{"compound": "BaPtSr4", "space_group": "C2/c", "method": "r²SCAN", "C46 [GPa]": 0.7}
{"compound": "Ca4Rh2CuZn", "space_group": "P-6m2", "method": "r²SCAN+rVV10", "C11 [GPa]": 80.4, "C12 [GPa]": 47.1, "C13 [GPa]": 14.0, "C33 [GPa]": 29.5, "C44 [GPa]": 6.3}
{"compound": "AlV4S8", "space_group": "F-43m", "method": "r²SCAN", "C11 [GPa]": 135, "C12 [GPa]": 54.7, "C44 [GPa]": 56.3}
{"compound": "LiC5H3O4N2·H2O", "space_group": "P1", "method": "r²SCAN+rVV10", "C45 [GPa]": 9.5, "C46 [GPa]": 4.8, "C56 [GPa]": 3.3}